1. cubic SrTiO$_{3}$ (Pm-3m) with a 6.25% Y fraction on the Sr sublattice (1.0×10²¹ cm⁻³), periodic array of neutral dopants, at the undoped r2SCAN lattice, no spin-orbit coupling: TASK on r2SCAN geometries (remark: not checked against measurements; forms that distort the whole host were lower) Ω$_{cell}$ × rms electron–dopant matrix element M$_{kk}$′ for k and k′ 0.80 Å⁻¹ apart at 0.09 eV from the band edge 4 eV Å³
2. In$_{2}$O$_{3}$:Mn (Ia-3, [Mn] = 9.5×10²⁰ cm⁻³, 3.12% of In sites), periodic array of neutral dopants, site beside 6 O, at the undoped r2SCAN lattice, site symmetry 2, no spin-orbit coupling: LAK on r2SCAN geometries (remark: not checked against measurements; another form is close in energy, and other methods may prefer it) Ω$_{cell}$ × rms electron–dopant matrix element M$_{kk}$′ for k and k′ 0.62 Å⁻¹ apart at 1.21 eV from the band edge 43 eV Å³
3. GaN (P63mc) with Al on 6.25% of the Ga sites (2.7×10²¹ cm⁻³), periodic array of neutral dopants, at the undoped r2SCAN lattice, no spin-orbit coupling: LAK on r2SCAN geometries (remark: not checked against measurements) Ω$_{cell}$ × rms electron–dopant matrix element M$_{kk}$′ for k and k′ 0.61 Å⁻¹ apart at 1.21 eV from the band edge 20 eV Å³
4. hexagonal wurtzite CdS (P6₃mc) containing 2.8×10²⁰ Cl per cm³ on S sites, 1.39% of them, periodic array of neutral dopants, at the undoped r2SCAN+rVV10 lattice, no spin-orbit coupling: r2SCAN meta-GGA (remark: not checked against measurements) Ω$_{cell}$ × rms electron–dopant matrix element M$_{kk}$′ for k and k′ 0.31 Å⁻¹ apart at 0.46 eV from the band edge 140 eV Å³
5. 2H-CdSe (P6₃mc) doped with I at 6.25% of the Se sites (1.1×10²¹ I per cm³), periodic array of neutral dopants, at the undoped r2SCAN+rVV10 lattice, no spin-orbit coupling: LAK on r2SCAN geometries (remark: not checked against measurements) Ω$_{cell}$ × rms electron–dopant matrix element M$_{kk}$′ for k and k′ 0.45 Å⁻¹ apart at 0.98 eV from the band edge 20 eV Å³
6. GaN (P63mc) at a doping level of 2.7×10²¹ cm⁻³ (6.25% substitution of Ga by Y), periodic array of neutral dopants, at the undoped r2SCAN lattice, no spin-orbit coupling: HSE06 on r2SCAN geometries (remark: not checked against measurements) Ω$_{cell}$ × rms electron–dopant matrix element M$_{kk}$′ for k and k′ 0.61 Å⁻¹ apart at 1.21 eV from the band edge 45 eV Å³
7. α-Ga$_{2}$O$_{3}$ (R-3c) doped with Cl on 2.08% of the O sites (1.3×10²¹ cm⁻³), periodic array of neutral dopants, at the undoped r2SCAN lattice, no spin-orbit coupling: HSE06 on r2SCAN geometries (remark: not checked against measurements) Ω$_{cell}$ × rms electron–dopant matrix element M$_{kk}$′ for k and k′ 0.70 Å⁻¹ apart at 1.31 eV from the band edge 2 eV Å³
8. ZnSe (F-43m) with Br on 1.56% of the Se sites (3.4×10²⁰ cm⁻³), periodic array of neutral dopants, at the undoped r2SCAN lattice, no spin-orbit coupling: r2SCAN meta-GGA (remark: not checked against measurements) Ω$_{cell}$ × rms electron–dopant matrix element M$_{kk}$′ for k and k′ 0.48 Å⁻¹ apart at 0.94 eV from the band edge 61 eV Å³
9. InAlP$_{2}$ (P-4m2) with 3.12% of the P sites occupied by Se (6.8×10²⁰ cm⁻³), ordered alloy, periodic array of neutral dopants, at the undoped r2SCAN lattice, no spin-orbit coupling: TASK on r2SCAN geometries (remark: not checked against measurements) Ω$_{cell}$ × rms electron–dopant matrix element M$_{kk}$′ for k and k′ 1.11 Å⁻¹ apart at 0.14 eV from the band edge 90 eV Å³
10. R3m phase of InGaZnO$_{4}$ with boron impurities occupying 6.25% of the zinc lattice sites (7.7×10²⁰ per cm³), crystal with Ga and Zn in separate layers, periodic array of neutral dopants, at the undoped r2SCAN lattice, site symmetry m, no spin-orbit coupling: LAK on r2SCAN geometries (remark: not checked against measurements; another form is close in energy, and other methods may prefer it) Ω$_{cell}$ × rms electron–dopant matrix element M$_{kk}$′ for k and k′ 0.60 Å⁻¹ apart at 1.09 eV from the band edge 13 eV Å³
11. silicon-doped rutile GeO$_{2}$ (P42/mnm), 6.25% Ge-site substitution, 2.2×10²¹ cm⁻³, periodic array of neutral dopants, at the undoped r2SCAN lattice, no spin-orbit coupling: HSE06 on r2SCAN geometries (remark: not checked against measurements) Ω$_{cell}$ × rms electron–dopant matrix element M$_{kk}$′ for k and k′ 0.90 Å⁻¹ apart at 1.89 eV from the band edge 38 eV Å³
12. anatase TiO$_{2}$ (I41/amd) with Ta/(Ta+Ti) = 6.25% (1.8×10²¹ cm⁻³), periodic array of neutral dopants, at the undoped r2SCAN lattice, no spin-orbit coupling: TASK on r2SCAN geometries (remark: not checked against measurements) Ω$_{cell}$ × rms electron–dopant matrix element M$_{kk}$′ for k and k′ 0.66 Å⁻¹ apart at 0.12 eV from the band edge 4 eV Å³
13. InGaZnO4 (R3m) with B on 6.25% of the In sites (7.7×10²⁰ cm⁻³), crystal with Ga and Zn in separate layers, periodic array of neutral dopants, at the undoped r2SCAN lattice, site symmetry 3m, no spin-orbit coupling: TASK on r2SCAN geometries (remark: not checked against measurements; another form is close in energy, and other methods may prefer it) Ω$_{cell}$ × rms electron–dopant matrix element M$_{kk}$′ for k and k′ 0.60 Å⁻¹ apart at 1.09 eV from the band edge 72 eV Å³
14. GaAs (F-43m) with Sc on 6.25% of the Ga sites (1.4×10²¹ cm⁻³), periodic array of neutral dopants, at the undoped r2SCAN lattice, no spin-orbit coupling: r2SCAN meta-GGA (remark: not checked against measurements) Ω$_{cell}$ × rms electron–dopant matrix element M$_{kk}$′ for k and k′ 1.11 Å⁻¹ apart at 0.41 eV from the band edge 72 eV Å³
15. GaN (P63mc) at a doping level of 1.2×10²¹ cm⁻³ (2.78% substitution of N by As), periodic array of neutral dopants, at the undoped r2SCAN lattice, no spin-orbit coupling: LAK on r2SCAN geometries (remark: not checked against measurements) Ω$_{cell}$ × rms electron–dopant matrix element M$_{kk}$′ for k and k′ 0.61 Å⁻¹ apart at 1.21 eV from the band edge 29 eV Å³
16. Ga-site-doped GaSb (F-43m) with 2.7×10²⁰ Sn atoms per cm³ (1.56% of that sublattice), periodic array of neutral dopants, at the undoped r2SCAN+rVV10 lattice, no spin-orbit coupling: r2SCAN meta-GGA (remark: not checked against measurements) Ω$_{cell}$ × rms electron–dopant matrix element M$_{kk}$′ for k and k′ 0.89 Å⁻¹ apart at 0.18 eV from the band edge 53 eV Å³
17. 2H-WS2 (P63/mmc) with Se on 6.25% of the S sites (2.3×10²¹ cm⁻³), bulk layered crystal, periodic array of neutral dopants, at the undoped r2SCAN+rVV10 lattice, no spin-orbit coupling: TASK on r2SCAN+rVV10 geometries (remark: not checked against measurements) Ω$_{cell}$ × rms electron–dopant matrix element M$_{kk}$′ for k and k′ 1.14 Å⁻¹ apart at 0.01 eV from the band edge 5 eV Å³
18. AlN (P63mc) at a doping level of 1.3×10²¹ cm⁻³ (2.78% substitution of N by As), periodic array of neutral dopants, at the undoped r2SCAN lattice, no spin-orbit coupling: LAK on r2SCAN geometries (remark: not checked against measurements) Ω$_{cell}$ × rms electron–dopant matrix element M$_{kk}$′ for k and k′ 0.63 Å⁻¹ apart at 0.80 eV from the band edge 82 eV Å³
19. InGaZnO4 (R3m) with Sr on 11.1% of the Zn sites (1.4×10²¹ cm⁻³), crystal with Ga and Zn in separate layers, periodic array of neutral dopants, at the undoped r2SCAN lattice, no spin-orbit coupling: TASK on r2SCAN geometries (remark: not checked against measurements) Ω$_{cell}$ × rms electron–dopant matrix element M$_{kk}$′ for k and k′ 0.73 Å⁻¹ apart at 1.51 eV from the band edge 29 eV Å³
20. Hf-doped α-Ga$_{2}$O$_{3}$ (space group R-3c), 1.56% Hf on the Ga sublattice, 6.5×10²⁰ cm⁻³, periodic array of neutral dopants, at the undoped r2SCAN lattice, no spin-orbit coupling: TASK on r2SCAN geometries (remark: not checked against measurements) Ω$_{cell}$ × rms electron–dopant matrix element M$_{kk}$′ for k and k′ 0.59 Å⁻¹ apart at 1.04 eV from the band edge 23 eV Å³
21. orthorhombic Pmc2₁ MgZnO$_{2}$ with Hf at 1.3×10²¹ cm⁻³ on 6.25% of Mg sites, ordered alloy, periodic array of neutral dopants, at the undoped r2SCAN lattice, no spin-orbit coupling: LAK on r2SCAN geometries (remark: not checked against measurements) Ω$_{cell}$ × rms electron–dopant matrix element M$_{kk}$′ for k and k′ 0.74 Å⁻¹ apart at 1.26 eV from the band edge 59 eV Å³
22. cubic SrTiO3 (Pm-3m) with Sn on 6.25% of the Ti sites (1.0×10²¹ cm⁻³), periodic array of neutral dopants, at the undoped r2SCAN lattice, no spin-orbit coupling: HSE06 on r2SCAN geometries (remark: not checked against measurements; forms that distort the whole host were lower) Ω$_{cell}$ × rms electron–dopant matrix element M$_{kk}$′ for k and k′ 0.80 Å⁻¹ apart at 0.09 eV from the band edge 130 eV Å³
23. cubic ZnS (F-43m) with a 6.25% Cl fraction on the S sublattice (1.6×10²¹ cm⁻³), periodic array of neutral dopants, at the undoped r2SCAN lattice, no spin-orbit coupling: r2SCAN meta-GGA (remark: not checked against measurements) Ω$_{cell}$ × rms electron–dopant matrix element M$_{kk}$′ for k and k′ 1.17 Å⁻¹ apart at 1.21 eV from the band edge 38 eV Å³
24. cubic SrTiO$_{3}$ (Pm-3m) with a 6.25% Ce fraction on the Ti sublattice (1.0×10²¹ cm⁻³), periodic array of neutral dopants, at the undoped r2SCAN lattice, no spin-orbit coupling: r2SCAN meta-GGA (remark: not checked against measurements; forms that distort the whole host were lower) Ω$_{cell}$ × rms electron–dopant matrix element M$_{kk}$′ for k and k′ 0.80 Å⁻¹ apart at 0.09 eV from the band edge 120 eV Å³